Relaxed structures from a DFT study of these cases:
- an O vacancy with added 2 H near the interface of amorphous La2O3 on amorphous SiO2
- an O vacancy near the interface of amorphous La2O3 on amorphous SiO2

They can include metastable forms and reference structures, such as a clean host or a free molecule. Learned potentials proposed many of the starting structures, and made any amorphous part.

A periodic cell (H2La36O123Si35, charge -2), relaxed in r2SCAN:
196
Lattice="11 0 0 0 11 0 0 0 26.0342" pbc="T T T"
O 4.556 5.771 0.003
Si 1.351 3.902 0.076
La 4.865 10.463 0.133
O 5.68 8.111 0.277
O 0.936 8.227 0.359
La 1.292 0.885 0.513
O 7.371 10.805 0.573
O 9.939 0.417 0.831
La 8.709 3.014 0.827
O 2.704 3.325 0.837
O 0.104 3.275 0.891
La 10.301 6.485 0.988
O 2.974 10.502 1.127
O 6.082 3.268 1.497
La 2.806 7.053 1.458
O 8.764 4.934 2.244
O 5.35 10.596 2.444
O 9.4 8.231 2.511
La 7.148 8.981 2.555
O 0.866 6.246 2.668
O 8.534 2.006 2.849
La 6.4 5.345 2.752
O 1.203 0.923 2.921
O 4.029 5.635 2.917
O 3.101 8.356 3.33
La 10.009 10.985 3.309
La 6.261 1.601 3.397
La 2.587 3.771 3.387
La 3.075 10.649 3.563
O 3.937 2.091 4.037
O 6.36 7.415 4.03
La 9.381 3.802 4.405
La 10.843 7.466 4.369
O 6.784 3.998 4.456
O 7.929 10.086 4.48
O 0.33 9.74 4.814
O 0.805 3.655 4.913
La 3.988 7.085 4.987
O 9.978 1.52 5.065
O 3.523 4.789 5.556
O 9.465 5.855 5.582
O 6.365 1.446 5.679
La 1.123 1.371 5.878
O 1.689 7.219 5.929
La 7.523 8.352 6.128
O 2.864 10.676 6.119
La 5.31 3.442 6.239
La 8.378 0.853 6.546
La 1.472 5.019 6.781
O 5.273 8.057 6.855
La 1.081 9.197 7.114
O 9.591 8.228 7.367
O 8.674 3.094 7.487
O 7.3 10.096 7.65
O 10.692 0.323 7.71
O 1.554 2.718 7.701
La 4.771 10.322 7.747
La 8.765 5.665 7.926
O 6.2 4.853 8.07
O 5.03 1.895 8.252
O 10.855 5.111 8.525
O 2.846 9.004 8.519
O 2.882 5.234 8.747
La 4.643 6.824 9.037
La 10.534 2.645 9.055
La 9.271 9.723 9.24
La 3.212 2.864 9.342
La 6.98 2.904 9.271
O 8.786 1.305 9.942
O 5.089 9.354 9.924
O 8.576 4.382 10.135
La 1.047 5.864 10.45
O 0.2 8.944 10.467
O 1.132 3.517 10.67
O 2.683 1.055 10.816
La 2.63 9.56 10.797
O 2.933 7.052 10.941
O 5.851 6.58 11.139
O 4.126 3.737 11.527
O 8.458 9.993 11.549
La 6.395 8.809 11.648
O 6.466 2.384 11.661
La 8.005 5.472 11.996
La 8.553 1.234 12.211
La 2.06 2.464 12.482
Si 5.373 3.264 12.461
H 4.13 8.792 12.452
O 10.722 6.259 12.635
La 10.217 8.77 12.605
La 4.178 6.273 12.757
O 10.992 1.52 12.971
O 1.476 9.676 13.078
O 5.981 4.572 13.157
O 1.926 4.948 13.249
O 8.84 3.493 13.266
O 8.277 7.559 13.448
O 4.617 2.299 13.603
Si 0.593 5.627 13.847
O 5.777 7.632 13.997
O 9.556 10.738 14.089
O 3.432 0.143 14.221
Si 10.644 0.859 14.423
Si 2.088 10.226 14.433
O 6.124 0.36 14.663
Si 4.652 1.102 14.685
Si 9.458 3.573 14.735
Si 7.219 7.716 14.657
O 10.708 4.624 14.786
O 1.019 6.882 14.879
O 1.011 0.262 15.14
O 9.999 2.122 15.284
O 3.557 6.432 15.449
O 2.528 8.987 15.406
O 7.448 9.158 15.415
Si 2.255 7.437 15.74
O 8.278 4.077 15.768
O 7.533 6.63 15.84
Si 6.783 10.508 15.909
H 4.404 1.641 16.026
O 5.681 4.817 16.219
Si 7.285 5.164 16.423
Si 4.269 5.484 16.602
O 7.854 0.406 16.728
O 5.517 10.218 16.897
O 3.15 4.362 16.974
O 2.098 7.392 17.365
O 0.995 2.943 17.737
O 4.497 6.462 17.881
O 7.606 5.17 18.033
Si 8.332 1.167 18.057
O 9.939 1.359 18.129
O 7.595 2.596 18.22
Si 2.407 3.587 18.179
Si 3.34 7.475 18.415
Si 5.219 9.904 18.445
O 3.418 2.412 18.63
O 3.929 8.957 18.554
Si 10.79 2.582 18.763
Si 8.159 3.947 18.926
O 9.784 3.845 18.953
O 6.543 9.191 19.09
O 4.872 0.281 19.23
O 7.92 0.367 19.39
O 1.99 4.574 19.406
Si 3.794 1.342 19.778
O 2.865 6.983 19.855
Si 7.622 9.944 20.047
O 0.418 2.191 20.215
O 2.471 0.551 20.27
O 9.051 9.206 20.275
O 7.634 4.051 20.448
Si 2.537 5.571 20.553
O 4.432 2.204 20.994
Si 1.134 1.014 21.082
O 3.888 4.865 21.089
O 0.074 10.806 21.141
O 0.328 8.208 21.238
Si 10.271 9.425 21.348
O 6.837 10.193 21.426
O 1.513 5.947 21.76
Si 4.409 3.561 21.875
Si 7.464 3.808 22.03
Si 1.342 7.496 22.29
O 2.858 8.12 22.262
O 5.885 3.873 22.409
O 1.64 1.543 22.521
O 8.016 2.346 22.492
O 8.173 4.989 22.844
O 9.564 9.463 22.786
Si 6.299 10.12 22.919
O 4.748 9.704 23.078
O 3.474 3.354 23.174
Si 3.865 8.398 23.481
O 6.356 0.577 23.611
O 7.173 9.045 23.742
Si 2.445 2.203 23.778
O 4.888 7.208 23.833
O 0.829 7.775 23.788
Si 7.561 1.655 23.907
O 8.997 7.146 23.95
Si 8.757 8.722 23.953
Si 8.326 5.7 24.294
O 8.789 0.824 24.57
O 1.35 3.016 24.668
O 0.947 10.361 24.735
O 3.369 1.346 24.779
O 3.038 8.713 24.847
O 7.01 2.743 24.923
O 6.879 6.006 24.991
Si 1.329 8.854 24.979
O 9.225 4.942 25.343
Si 5.517 6.843 25.319
O 9.176 9.297 25.395
La 4.841 3.487 25.722
Si 8.811 10.82 25.903
O 1.364 5.479 25.973

A periodic cell (H2La36O123Si35), relaxed in r2SCAN:
196
Lattice="11 0 0 0 11 0 0 0 26.0342" pbc="T T T"
La 4.892 10.46 0.044
Si 1.323 3.887 0.085
O 5.668 8.109 0.262
O 0.889 8.208 0.298
La 1.302 0.834 0.463
O 7.373 10.821 0.565
O 9.931 0.438 0.831
La 8.687 2.992 0.812
O 2.697 3.349 0.842
O 0.081 3.256 0.913
La 10.288 6.473 0.943
O 2.997 10.38 1.062
La 2.768 7.108 1.37
O 5.977 3.319 1.588
O 8.754 4.976 2.211
O 5.359 10.609 2.437
La 7.221 9.042 2.524
O 0.863 6.137 2.612
O 9.514 8.351 2.63
La 6.428 5.384 2.818
O 1.214 0.816 2.88
O 8.507 2.019 2.89
O 4.092 5.848 2.897
La 10.016 0.026 3.296
La 2.741 3.956 3.295
O 2.603 8.305 3.404
La 3.133 10.585 3.446
La 6.244 1.631 3.451
O 6.359 7.536 4.054
O 3.764 2.13 4.186
La 9.624 3.935 4.236
La 0.199 7.593 4.293
O 7.9 10.251 4.429
O 6.817 4.037 4.534
O 0.999 3.725 4.795
O 10.162 1.69 5.024
La 3.974 7.265 5.006
O 0.303 9.891 5.04
O 3.609 5.004 5.546
La 1.361 1.543 5.555
O 9.903 5.828 5.606
O 6.233 1.446 5.751
O 3.172 10.345 5.902
La 7.441 8.441 6.124
O 1.78 7.401 6.226
La 5.29 3.53 6.294
La 8.408 0.972 6.376
La 1.526 5.059 6.795
O 5.284 8.085 6.921
La 1.351 9.572 7.107
O 1.585 2.642 7.55
O 8.684 3.039 7.576
O 7.382 10.274 7.599
La 4.902 10.532 7.655
O 10.516 0.257 7.799
La 8.829 5.563 7.84
O 8.856 7.883 7.898
O 6.303 4.941 8.022
O 5.111 1.984 8.331
O 10.946 4.996 8.576
O 2.96 5.135 8.73
O 2.752 10.772 8.68
La 10.586 2.523 8.958
La 4.79 6.638 8.999
La 9.261 9.843 9.194
La 7.019 2.969 9.344
La 3.097 2.296 9.399
O 4.984 9.17 9.781
O 8.817 1.37 10.074
O 8.483 4.645 10.157
La 1.284 5.614 10.422
O 0.197 8.932 10.443
O 1.188 3.272 10.663
O 3.06 7.054 10.826
La 2.629 9.642 10.785
O 6.087 6.642 11.077
O 2.872 0.968 11.337
O 4.099 3.727 11.475
O 8.432 9.859 11.45
La 6.277 8.846 11.633
O 6.52 2.474 11.681
La 8.014 5.389 12.168
La 8.531 1.162 12.278
H 5.239 0.092 12.389
Si 5.333 3.283 12.428
H 4.1 8.832 12.448
O 10.642 6.251 12.587
La 10.287 8.776 12.603
La 2.041 2.518 12.68
La 4.191 6.309 12.731
O 10.97 1.459 12.955
O 1.92 5.057 13.076
O 1.523 9.626 13.056
O 5.896 4.608 13.151
O 8.822 3.397 13.29
O 8.247 7.628 13.36
O 4.658 2.243 13.565
Si 4.892 0.641 13.714
Si 0.571 5.637 13.764
O 5.769 7.688 13.935
O 9.614 10.641 14.087
O 3.519 0.059 14.299
Si 10.681 0.79 14.416
Si 2.15 10.169 14.417
O 6.234 0.347 14.598
Si 7.217 7.751 14.611
Si 9.503 3.499 14.738
O 10.798 4.504 14.654
O 0.996 6.844 14.833
O 1.08 0.233 15.09
O 10.032 2.047 15.283
O 3.546 6.348 15.381
O 2.542 8.906 15.368
O 7.425 9.141 15.448
O 7.548 6.58 15.7
Si 2.252 7.362 15.708
O 8.363 4.082 15.76
Si 6.787 10.529 15.912
O 5.716 4.785 16.169
Si 7.314 5.149 16.385
Si 4.287 5.42 16.555
O 7.874 0.423 16.709
O 3.177 4.289 16.922
O 5.501 10.306 16.872
O 2.101 7.307 17.325
O 0.99 2.923 17.721
O 4.51 6.42 17.811
O 7.629 5.192 17.991
Si 8.319 1.181 18.058
Si 2.414 3.556 18.149
O 9.927 1.361 18.151
O 7.597 2.621 18.201
Si 3.36 7.437 18.36
O 3.93 8.928 18.441
Si 5.2 9.908 18.405
O 3.41 2.382 18.631
Si 10.789 2.589 18.766
O 9.791 3.862 18.936
Si 8.168 3.971 18.907
O 6.532 9.191 19.034
O 4.83 0.238 19.252
O 2.007 4.586 19.34
O 7.865 0.384 19.378
Si 3.762 1.312 19.788
O 2.922 6.971 19.819
Si 7.595 9.942 20.011
O 0.417 2.215 20.222
O 9.035 9.229 20.243
O 2.431 0.533 20.277
O 7.638 4.084 20.431
Si 2.542 5.565 20.507
O 4.396 2.172 21.012
Si 1.107 1.023 21.09
O 3.858 4.833 21.086
O 0.336 8.246 21.177
O 0.02 10.841 21.174
Si 10.249 9.434 21.323
O 6.804 10.144 21.4
O 1.497 5.963 21.69
Si 4.39 3.539 21.874
Si 7.45 3.834 22.01
Si 1.338 7.508 22.219
O 2.86 8.122 22.222
O 5.871 3.863 22.39
O 1.635 1.547 22.529
O 8.015 2.385 22.503
O 8.133 5.021 22.845
O 9.543 9.397 22.766
Si 6.29 10.114 22.898
O 4.736 9.718 23.109
O 3.481 3.345 23.202
Si 3.858 8.385 23.447
O 6.365 0.578 23.581
O 0.808 7.768 23.721
Si 2.441 2.196 23.782
O 4.905 7.214 23.801
O 7.158 9.056 23.755
Si 7.55 1.669 23.896
Si 8.737 8.713 23.961
O 8.956 7.136 24.064
Si 8.28 5.676 24.316
O 8.79 0.856 24.568
O 1.338 2.985 24.692
O 0.94 10.347 24.705
O 3.358 1.334 24.798
O 3.011 8.664 24.814
Si 1.305 8.829 24.915
O 6.978 2.713 24.956
O 6.823 5.939 25.026
Si 5.485 6.84 25.301
O 9.185 4.896 25.352
O 9.176 9.321 25.39
La 4.834 3.528 25.705
Si 8.813 10.841 25.884
O 1.319 5.467 25.962
O 4.466 5.801 25.992

A periodic cell (H2La36O123Si35), relaxed in r2SCAN:
196
Lattice="11 0 0 0 11 0 0 0 26.0342" pbc="T T T"
Si 1.357 3.889 0.049
O 4.559 5.756 0.002
La 4.889 10.434 0.071
O 5.723 8.08 0.267
O 0.924 8.189 0.348
La 1.328 0.864 0.471
O 7.402 10.822 0.569
La 8.701 2.978 0.749
O 9.963 0.437 0.796
O 2.72 3.343 0.818
O 0.105 3.299 0.891
La 10.312 6.419 0.872
O 3 10.441 1.087
La 2.802 7.011 1.376
O 6.099 3.252 1.514
O 8.764 4.964 2.158
O 5.37 10.539 2.428
O 9.496 8.253 2.54
La 7.234 8.957 2.458
O 0.895 6.065 2.564
O 8.586 2.027 2.824
La 6.445 5.303 2.772
O 1.274 0.917 2.92
O 4.086 5.703 2.917
La 10.031 0.028 3.268
La 2.687 3.797 3.312
La 6.331 1.522 3.4
O 2.715 8.273 3.377
La 3.116 10.605 3.485
O 4.052 2.182 4.05
O 6.382 7.467 4.025
La 9.606 3.879 4.195
La 0.164 7.53 4.18
O 7.901 10.244 4.352
O 6.952 4.022 4.529
O 0.967 3.619 4.87
La 3.998 7.121 4.948
O 0.29 9.808 4.879
O 10.073 1.623 5.022
O 3.555 4.888 5.585
O 9.988 5.772 5.601
O 6.277 1.393 5.739
La 1.189 1.471 5.813
O 2.956 10.682 5.956
O 1.789 7.313 6.054
La 7.402 8.523 6.071
La 5.312 3.459 6.171
La 8.416 0.989 6.455
La 1.416 5.082 6.747
O 5.242 8.171 6.857
La 1.237 9.372 7.008
O 8.714 3.083 7.558
O 7.346 10.276 7.644
O 10.574 0.205 7.722
O 1.478 2.754 7.74
La 4.821 10.535 7.694
La 8.787 5.591 7.753
O 8.915 7.932 7.774
O 6.246 4.944 8.03
O 4.985 2.005 8.274
O 10.9 5.21 8.583
O 2.738 9.862 8.581
O 2.887 5.363 8.838
La 4.799 6.782 9.022
La 10.514 2.76 9.198
La 9.291 9.835 9.154
La 6.98 2.954 9.258
La 3.151 2.929 9.379
O 5.089 9.153 9.83
O 8.763 1.336 10.049
O 8.588 4.534 10.072
La 1.143 6.02 10.422
O 0.253 8.69 10.486
O 1.135 3.645 10.716
La 2.574 9.731 10.768
O 2.629 1.172 10.902
O 6.076 6.551 11.06
O 3.117 7.283 11.069
O 8.53 9.717 11.393
O 6.582 2.782 11.614
O 4.101 3.854 11.583
La 6.362 8.874 11.634
H 6.187 0.149 11.993
La 7.97 5.29 12.079
La 8.314 1.088 12.252
Si 5.357 3.344 12.487
La 1.992 2.564 12.553
O 10.658 6.267 12.62
La 10.255 8.734 12.658
La 4.172 6.189 12.776
O 10.98 1.483 12.899
O 1.537 9.606 13.049
O 8.807 3.354 13.246
O 1.927 5.058 13.2
O 5.902 4.627 13.303
O 8.139 7.542 13.332
O 4.654 2.247 13.509
Si 0.558 5.644 13.821
O 5.629 7.827 13.846
O 9.604 10.663 14.043
O 3.54 0.005 14.116
Si 10.662 0.83 14.351
Si 2.135 10.198 14.402
Si 4.676 1.065 14.619
Si 7.085 7.747 14.551
O 6.188 0.448 14.744
Si 9.45 3.5 14.703
O 10.72 4.538 14.678
O 0.961 6.873 14.885
O 1.075 0.281 15.04
O 9.999 2.057 15.254
O 7.391 9.148 15.341
O 3.529 6.392 15.42
O 2.521 8.949 15.38
O 8.271 4.098 15.679
O 7.314 6.589 15.677
Si 2.228 7.404 15.738
H 4.261 1.626 15.91
Si 6.78 10.494 15.94
O 5.622 4.72 16.215
Si 7.218 5.131 16.348
Si 4.223 5.424 16.59
O 7.889 0.293 16.8
O 3.079 4.326 16.934
O 5.483 10.193 16.874
O 2.083 7.363 17.355
O 0.976 2.882 17.743
O 7.605 5.162 17.941
O 4.466 6.408 17.856
Si 8.321 1.134 18.102
O 9.926 1.318 18.181
O 7.596 2.581 18.158
Si 2.378 3.554 18.172
Si 3.329 7.437 18.408
Si 5.204 9.88 18.431
O 3.931 8.912 18.537
O 3.425 2.411 18.623
Si 10.772 2.561 18.785
O 9.771 3.836 18.914
Si 8.147 3.944 18.862
O 6.558 9.192 19.036
O 4.845 0.251 19.216
O 1.958 4.559 19.38
O 7.865 0.398 19.46
Si 3.776 1.322 19.765
O 2.856 6.953 19.848
Si 7.607 9.927 20.037
O 2.438 0.545 20.239
O 0.396 2.203 20.247
O 9.052 9.217 20.246
O 7.61 4.057 20.383
Si 2.507 5.541 20.54
O 4.412 2.165 20.997
Si 1.122 1.008 21.082
O 3.846 4.821 21.082
O 0.333 8.211 21.219
O 0.056 10.808 21.163
Si 10.264 9.417 21.331
O 6.79 10.07 21.414
O 1.488 5.932 21.747
Si 4.401 3.531 21.862
Si 7.456 3.815 21.967
Si 1.335 7.483 22.27
O 2.86 8.091 22.265
O 5.882 3.862 22.367
O 1.668 1.513 22.52
O 8.023 2.363 22.453
O 8.155 5.009 22.782
O 9.542 9.417 22.766
Si 6.292 10.078 22.916
O 4.74 9.686 23.145
O 3.502 3.325 23.195
Si 3.865 8.354 23.485
O 6.378 0.558 23.557
Si 2.467 2.171 23.772
O 4.907 7.176 23.827
O 0.813 7.762 23.77
O 7.168 9.03 23.776
Si 7.567 1.649 23.851
O 8.991 7.125 24.016
Si 8.753 8.701 23.956
Si 8.317 5.659 24.255
O 8.799 0.836 24.541
O 1.357 2.959 24.674
O 0.969 10.334 24.742
O 3.385 1.317 24.792
O 7.002 2.715 24.89
O 3.033 8.638 24.861
O 6.876 5.93 24.988
Si 1.327 8.817 24.966
O 9.232 4.867 25.271
Si 5.537 6.81 25.308
O 9.192 9.303 25.387
La 4.87 3.478 25.692
O 1.374 5.463 25.887
Si 8.834 10.832 25.869

A periodic cell (H2La36O123Si35, charge +1, net moment 1 μB), relaxed in r2SCAN:
196
Lattice="11 0 0 0 11 0 0 0 26.0342" pbc="T T T"
O 4.503 5.816 0.011
La 4.906 10.474 0.037
Si 1.34 3.899 0.088
O 5.704 8.124 0.282
O 0.894 8.217 0.312
La 1.326 0.845 0.458
O 7.392 10.849 0.578
O 9.948 0.467 0.829
La 8.704 3.002 0.794
O 2.714 3.361 0.846
O 0.094 3.294 0.932
La 10.307 6.465 0.911
O 3.014 10.384 1.071
La 2.78 7.132 1.363
O 5.971 3.33 1.594
O 8.757 4.998 2.195
O 5.372 10.631 2.445
La 7.244 9.06 2.51
O 0.874 6.136 2.608
O 9.534 8.38 2.64
La 6.428 5.406 2.793
O 1.248 0.854 2.889
O 8.522 2.039 2.895
O 4.095 5.876 2.933
La 10.043 0.059 3.285
La 2.74 3.995 3.273
La 6.268 1.649 3.424
O 2.588 8.326 3.399
La 3.146 10.591 3.443
O 6.371 7.565 4.055
La 9.649 3.961 4.202
O 3.741 2.201 4.275
La 0.21 7.617 4.255
O 7.932 10.273 4.431
O 6.818 4.057 4.52
O 1.015 3.771 4.792
O 10.196 1.727 5.018
La 3.98 7.305 5.009
O 0.345 9.928 5.026
La 1.405 1.602 5.534
O 3.608 5.072 5.615
O 9.943 5.826 5.627
O 6.236 1.447 5.737
O 3.236 10.294 5.903
La 7.442 8.47 6.108
La 5.277 3.527 6.24
O 1.77 7.437 6.232
La 8.42 0.986 6.336
La 1.5 5.113 6.779
O 5.307 8.073 6.95
La 1.351 9.605 7.064
O 1.593 2.717 7.546
O 8.695 3.043 7.581
O 7.372 10.31 7.598
La 4.902 10.576 7.647
O 10.501 0.275 7.792
La 8.823 5.572 7.812
O 8.828 7.888 7.902
O 6.296 4.953 8.027
O 5.105 2.022 8.317
O 10.935 5.032 8.599
O 2.72 10.93 8.647
O 2.933 5.188 8.826
La 10.592 2.511 8.933
La 4.835 6.621 8.931
La 9.232 9.866 9.18
La 7.036 2.958 9.321
La 3.113 2.443 9.373
O 4.889 9.182 9.795
O 8.839 1.367 10.071
O 8.478 4.651 10.153
La 1.21 5.616 10.425
O 0.201 9.031 10.446
O 1.162 3.331 10.688
La 2.521 9.895 10.713
O 3.051 7.127 10.896
O 6.039 6.612 11.11
O 2.863 1.073 11.311
H 3.602 7.826 11.387
O 8.4 9.841 11.441
O 4.131 3.762 11.544
O 6.484 2.348 11.64
La 6.243 8.815 11.609
La 8.071 5.391 12.161
La 8.535 1.138 12.268
Si 5.37 3.198 12.431
H 5.146 10.981 12.438
O 10.652 6.26 12.596
La 10.275 8.793 12.602
La 2.013 2.565 12.709
La 4.3 6.09 12.869
O 0 1.421 12.961
O 1.929 5.069 13.093
O 1.553 9.627 13.051
O 6.008 4.49 13.168
O 8.841 3.376 13.256
O 8.218 7.633 13.342
O 4.654 2.195 13.565
Si 4.876 0.598 13.757
Si 0.573 5.639 13.782
O 5.732 7.713 13.918
O 9.603 10.624 14.073
O 3.5 0.038 14.347
Si 10.674 0.767 14.423
Si 2.13 10.148 14.445
O 6.234 0.327 14.61
O 10.8 4.476 14.63
Si 7.193 7.754 14.599
Si 9.495 3.481 14.719
O 0.983 6.821 14.87
O 1.048 0.189 15.123
O 10.016 2.03 15.269
O 3.545 6.323 15.404
O 2.534 8.877 15.374
O 7.416 9.127 15.451
O 8.35 4.074 15.722
O 7.509 6.558 15.661
Si 2.247 7.339 15.735
Si 6.787 10.515 15.932
O 5.7 4.768 16.163
Si 7.303 5.132 16.368
Si 4.281 5.398 16.594
O 7.878 0.404 16.723
O 3.168 4.273 16.944
O 5.496 10.294 16.882
O 2.107 7.288 17.348
O 0.986 2.912 17.733
O 4.514 6.404 17.838
O 7.631 5.179 17.967
Si 8.317 1.171 18.073
O 9.924 1.353 18.158
O 7.593 2.614 18.198
Si 2.404 3.545 18.178
Si 3.365 7.426 18.387
Si 5.201 9.9 18.42
O 3.934 8.916 18.454
O 3.407 2.38 18.66
Si 10.784 2.58 18.779
O 9.785 3.854 18.941
Si 8.163 3.966 18.904
O 6.539 9.186 19.038
O 4.83 0.231 19.262
O 7.862 0.381 19.396
O 1.99 4.586 19.355
Si 3.765 1.303 19.81
O 2.922 6.964 19.843
Si 7.599 9.933 20.023
O 0.416 2.209 20.233
O 2.433 0.524 20.296
O 9.04 9.224 20.253
O 7.625 4.093 20.424
Si 2.535 5.556 20.526
O 4.406 2.157 21.034
Si 1.107 1.02 21.103
O 3.854 4.817 21.087
O 0.346 8.245 21.192
O 0.02 10.839 21.189
Si 10.255 9.43 21.333
O 6.8 10.122 21.409
O 1.501 5.958 21.715
Si 4.395 3.533 21.882
Si 7.45 3.849 22.006
Si 1.345 7.507 22.236
O 2.871 8.116 22.246
O 5.873 3.869 22.401
O 1.636 1.55 22.541
O 8.023 2.405 22.504
O 8.129 5.045 22.836
O 9.549 9.393 22.777
Si 6.298 10.11 22.91
O 4.745 9.716 23.144
O 3.488 3.347 23.216
Si 3.868 8.38 23.471
O 6.38 0.581 23.58
O 0.814 7.773 23.738
Si 2.447 2.197 23.788
O 4.916 7.21 23.832
O 7.168 9.059 23.776
Si 7.559 1.679 23.891
Si 8.747 8.719 23.979
O 8.969 7.143 24.102
Si 8.29 5.678 24.314
O 8.803 0.875 24.57
O 1.344 2.984 24.707
O 0.955 10.354 24.718
O 3.364 1.337 24.808
O 3.019 8.658 24.839
Si 1.313 8.834 24.925
O 6.984 2.718 24.959
O 6.84 5.934 25.047
O 9.204 4.882 25.332
Si 5.512 6.849 25.328
O 9.188 9.339 25.403
La 4.847 3.545 25.687
Si 8.828 10.862 25.886
O 1.346 5.479 25.955

A periodic cell (H2La36O123Si35, charge +1, net moment 1 μB), relaxed in r2SCAN:
196
Lattice="11 0 0 0 11 0 0 0 26.0342" pbc="T T T"
Si 1.358 3.871 0.063
O 4.618 5.739 0.078
La 4.872 10.433 0.074
O 5.732 8.089 0.282
O 0.931 8.162 0.364
La 1.312 0.851 0.477
O 7.39 10.812 0.588
O 9.956 0.406 0.827
La 8.704 2.956 0.757
O 2.721 3.32 0.83
O 0.108 3.284 0.911
La 10.319 6.398 0.9
O 2.994 10.456 1.13
La 2.801 6.982 1.4
O 6.083 3.185 1.524
O 8.74 4.946 2.189
La 7.215 8.921 2.426
O 5.362 10.502 2.455
O 0.884 6.08 2.602
O 9.508 8.308 2.61
O 8.584 1.991 2.831
La 6.408 5.23 2.761
O 1.274 0.923 2.962
O 4.056 5.642 2.957
La 2.645 3.724 3.312
La 10.021 10.985 3.29
La 6.346 1.459 3.415
O 2.756 8.258 3.403
La 3.096 10.586 3.501
O 6.391 7.415 3.996
O 4.055 2.153 4.093
La 9.553 3.837 4.231
La 0.155 7.541 4.222
O 7.882 10.243 4.355
O 6.901 3.906 4.534
O 0.914 3.568 4.859
La 4.018 7.058 4.944
O 0.386 9.811 4.921
O 9.996 1.57 5.075
O 3.522 4.843 5.635
O 9.977 5.707 5.66
O 6.185 1.22 5.823
La 1.131 1.401 5.824
La 7.457 8.508 6.01
La 5.255 3.37 6.147
O 1.797 7.287 6.06
O 2.954 10.715 6.122
La 8.373 0.96 6.52
La 1.343 5.05 6.699
O 5.339 8.067 6.867
La 1.312 9.286 7.1
O 9.168 8.018 7.535
O 8.622 3.102 7.558
La 4.863 10.596 7.584
O 1.449 2.755 7.719
O 7.32 10.207 7.713
O 10.634 0.176 7.765
La 8.798 5.679 7.81
O 6.045 4.887 8.11
O 4.952 1.941 8.296
O 10.851 5.216 8.596
O 3.109 9.197 8.596
O 2.811 5.369 8.83
La 4.654 6.717 8.869
La 10.497 2.758 9.154
La 9.303 9.768 9.164
La 3.131 2.96 9.325
La 6.936 2.959 9.28
O 8.796 1.365 10.026
O 8.53 4.465 10.109
La 1.116 6.038 10.426
O 0.263 8.815 10.444
O 5.082 10.279 10.459
H 5.109 0.22 10.685
O 1.109 3.668 10.7
La 2.503 9.744 10.749
O 2.567 1.176 10.809
O 5.959 6.71 11.009
O 3.117 7.316 11.08
O 4.131 3.782 11.517
O 8.51 9.923 11.511
O 6.391 2.269 11.629
La 6.521 8.778 11.674
La 8.114 5.441 12.038
La 8.515 1.198 12.246
Si 5.368 3.222 12.429
La 1.986 2.582 12.506
O 10.672 6.29 12.631
La 4.223 6.151 12.711
La 10.255 8.776 12.658
O 10.983 1.48 12.913
O 6.058 4.542 13.044
O 1.54 9.635 13.047
O 1.949 5.073 13.148
O 8.878 3.459 13.209
O 8.175 7.634 13.375
O 4.578 2.339 13.601
Si 0.602 5.667 13.815
O 5.683 7.803 13.823
O 3.53 0.054 14.105
O 9.632 10.675 14.086
Si 10.685 0.842 14.391
Si 2.147 10.216 14.403
Si 7.108 7.779 14.595
O 6.154 0.45 14.67
Si 4.643 1.109 14.664
Si 9.488 3.557 14.692
O 10.782 4.561 14.688
O 1.009 6.899 14.858
O 1.097 0.299 15.063
O 10.004 2.096 15.231
O 3.566 6.399 15.386
O 2.564 8.967 15.363
O 7.369 9.19 15.363
O 8.303 4.138 15.664
O 7.36 6.62 15.701
Si 2.276 7.419 15.719
Si 6.764 10.555 15.924
H 4.279 1.608 15.99
O 5.653 4.747 16.151
Si 7.245 5.152 16.355
Si 4.251 5.432 16.567
O 7.875 0.379 16.749
O 3.115 4.329 16.918
O 5.478 10.271 16.87
O 2.123 7.363 17.332
O 0.987 2.915 17.731
O 4.503 6.414 17.831
O 7.602 5.174 17.949
Si 8.325 1.167 18.083
O 9.931 1.355 18.145
O 7.593 2.608 18.167
Si 2.397 3.57 18.16
Si 3.366 7.442 18.393
Si 5.213 9.91 18.425
O 3.954 8.923 18.503
O 3.431 2.418 18.617
Si 10.781 2.588 18.77
O 9.775 3.861 18.911
Si 8.152 3.962 18.879
O 6.567 9.214 19.02
O 4.846 0.264 19.23
O 7.888 0.4 19.427
O 1.987 4.583 19.364
Si 3.774 1.336 19.769
O 2.9 6.965 19.838
Si 7.613 9.943 20.033
O 2.435 0.559 20.238
O 0.399 2.219 20.232
O 9.049 9.224 20.268
O 7.622 4.064 20.402
Si 2.528 5.558 20.533
O 4.407 2.178 21.003
Si 1.117 1.025 21.075
O 3.853 4.833 21.099
O 0.35 8.235 21.229
O 0.046 10.83 21.16
Si 10.27 9.432 21.342
O 6.786 10.106 21.405
O 1.493 5.947 21.726
Si 4.402 3.539 21.875
Si 7.46 3.808 21.985
Si 1.344 7.488 22.272
O 2.875 8.083 22.281
O 5.886 3.861 22.384
O 1.658 1.526 22.518
O 8.017 2.347 22.464
O 8.169 4.989 22.81
O 9.57 9.427 22.79
Si 6.306 10.062 22.915
O 3.506 3.323 23.211
O 4.759 9.66 23.167
Si 3.873 8.336 23.508
O 6.392 0.529 23.591
O 7.185 8.99 23.741
Si 2.461 2.169 23.774
O 0.829 7.75 23.78
Si 7.571 1.636 23.866
O 4.891 7.143 23.871
O 9.03 7.111 24.02
Si 8.77 8.686 23.957
Si 8.341 5.655 24.272
O 8.805 0.838 24.575
O 1.353 2.954 24.685
O 3.372 1.304 24.795
O 0.961 10.315 24.774
O 7.004 2.708 24.901
O 3.04 8.642 24.882
O 6.906 5.948 25.01
Si 1.331 8.798 24.982
O 9.245 4.862 25.302
Si 5.558 6.802 25.34
O 9.17 9.286 25.403
La 4.869 3.455 25.686
O 1.382 5.449 25.925
Si 8.825 10.816 25.888
